Simulation summary

TiTa4NbC6 (titanium tantalum niobium carbide) (space group #156), point defect V_C× (site 1 of 6), 48-atom supercell, referenced to the pure elements | r2SCAN+rVV10 (remark: doubtful) | formation energy E_f 1.03 eV
Sc3PdO (scandium palladium oxide) (space group #140) | HSE06 | theoretical energy band gap 0.00 eV
FePd2O6 (iron palladium oxide) (space group #162) | rVV10 (remark: doubtful) | ΔHf -0.74 eV per atom
tetragonal yttrium oxychloride(100) (space group #129), 9.7 Å thick | LDA (remark: doubtful: it includes the strain energy of another functional's geometry) | surface energy 1.01 J/m^2
Rh-Pd compound Rh5Pd (space group #123), (110) face, 3.8 Å thick | optPBE-vdW | theoretical energy band gap 0.00 eV
Ba-Sr-Pt-Zn compound BaSrPtZn (space group #160) | LDA | N(E) within ~0.4 eV of EF 0.594 states/eV per atom
Ta2Mo2CN3 (space group P3m1), W substituting for Mo (next to 3 C and 3 N), 12.5% W | r2SCAN (remark: doubtful: the cells may differ in a second way, such as a distortion that only some of them made, so their differences needn't come from the stated change) | N(E) within ~0.4 eV of EF 0.306 states/eV per atom
zincblende aluminum arsenide(110), 8.0 Å thick | PBEsol+D3(BJ) | E_vac − E_VBM 5.38 eV; vs lab value: AlAs (F-43m): ionisation energy 6 eV
BaPdAg2In4 (space group R-3m), (10-10) surface, 6.7 Å film | r2SCAN+SOC | N(E) within ~0.2 eV of EF 0.390 states/eV per atom
Sc-Ta-Pt compound Sc3TaPt12 (space group #123), point defect O_i×, 32-atom supercell, referenced to the pure elements | r2SCAN+D3(BJ) | formation energy E_f 1.08 eV
VW8Mo4 (space group R-3m) | r2SCAN | average volume per atom 15.6 Å^3/atom
Cs4SSe (space group #166), point defect N_S, 1 of 4 replaced | MS-B86bl | theoretical widest band gap in the vicinity of the Fermi level 1.411 eV | theoretical highest occupied to lowest unoccupied eigenvalue gap 1.411 eV
NaLiTe (sodium lithium telluride) (space group #189), point defect As_Te (next to 6 Li and 3 Na), 1 of 9 replaced | PBEsol | theoretical widest band gap in the vicinity of the Fermi level 2.188 eV | theoretical highest occupied to lowest unoccupied eigenvalue gap 0.000 eV
La2FeSnO6 (lanthanum iron tin oxide) (space group #148), (11-20) face, 8.7 Å thick | HSEsol (remark: not the ground state) | max. atomic spin moment ms 4.052 Bohr magnetons
Y2SiS (space group #141) | SOGGA11 | N(E) within ~0.4 eV of EF 0.264 states/eV per atom
InAl5Sb6 (indium aluminum antimonide) (space group #6), point defect Sb_Al× (site 5 of 5), 24-atom supercell, referenced to the pure elements | LDA (remark: doubtful: it includes the strain energy of another functional's geometry) | formation energy E_f 1.52 eV